DFT results

Formula  Case  Functional  Remark  Result
single O vacancy near where noncrystalline Al₂O₃ meets the (001) face of SnO  2.6 Å into the amorphous Al2O3 from interface 2, at a site bonded to 3 Al  HSE06+D3(BJ)  one site in one model; one charge is only metastable; a lower structure may be missing; this method missed its lab check; includes rebonding  mass-weighted structural difference between the equilibrium geometries in charge states +2 and +1 9.0 amu^½ Å
clean monoclinic HfO₂(001)  ordered monolayer of the phosphonic acid C11H23O3P (R-PO(OH)2 → RPO3H* + H*, R = undec-10-enyl, H* on a surface anion)  BEEF-vdW on rev-vdW-DF2 geometries  this kind of calculation missed its lab check; at one density or more, includes a rearrangement of the surface; at one density or more, protons moved, so the layer isn't quite the equation's product  energetically most favourable coverage on a per-molecule basis, of 2.53 and 3.79 2.53 molecules/nm²
the gas-phase protolysis PtClI(CO)2 + HI → PtI2(CO)2 + HCl  -  ωB97M-V//ωB97X-D3(BJ)  this method missed its lab check on activation energies  enthalpy of activation at 298 K (singlet pathway, from separated reactants) 45.6 kJ mol⁻¹
P21/c monoclinic phase of HfO₂ with La dopants at 12.5% of cation sites and charge-neutralizing O vacancies at 3.12% of sites  clamped to the polar phase's (001) plane at +2% biaxial strain, in its own lowest orientation, one quasi-random Hf28La4O62 cell  r2SCAN+rVV10  not checked against measurements; the polar phase is strongly distorted  energy relative to the polar orthorhombic Pca2_1 film -28.4 meV per formula unit
interstitial Sr in amorphous SiBCN containing 8% H  charge 0, mean over cells' lowest sites  r2SCAN+rVV10 on r2SCAN geometries  not checked against measurements; the glass is a bond-switching model; the guest binds to a flaw of the glass in some cells; the glass settled further in some cells  solution energy relative to bulk Sr -3.23 eV; insertion energy relative to an isolated Sr atom -5.21 eV
an O vacancy near the interface of HfO2/SiO2 on Si0.5Ge0.5(001) strained to Si  0.3 Å into the Si0.5Ge0.5 from interface 1, the upper (001) face of Si0.5Ge0.5 against SiO2, total charge +1, reaction: Si-H-Si → Si-Si + H on a nearby anion  HISS  one path at one site in one model; the products have a lower arrangement; not checked against measurements  reverse barrier 1.55 eV; reaction energy, ΔE 0.85 eV
SiMe3Cl adsorbed on hydroxylated MgO(111), with 13.1 bridging OH per nm²  coverage 1.09 per nm², intact  r2SCAN+rVV10  not checked against measurements  adsorption energy, negative when adsorption is favourable -0.48 eV
amorphous In-Ga oxide (In:Ga = 1:5)  Ga atom (with a share of the trapped electrons; neighbours O at 1.96, 2.01, 2.02 and 2.11 Å; nearest metal Ga at 2.45 Å; 3.15 Å from the defect) at interstitial H (charge -1; as a hydroxyl; nearest metals Ga at 2.3 Å, Ga at 2.8 Å, Ga at 2.8 Å, Ga at 2.8 Å and Ga at 3.2 Å)  LAK on r2SCAN geometries  such values missed their lab check; a learned potential made the glass; the structure isn't a minimum in HSE06; metals trap two of the electrons, and in HSE06 such forms are almost never as stable as charge +1  ⁷¹Ga NMR quadrupolar coupling parameter C_Q -31.8 MHz; EFG tensor asymmetry 0.61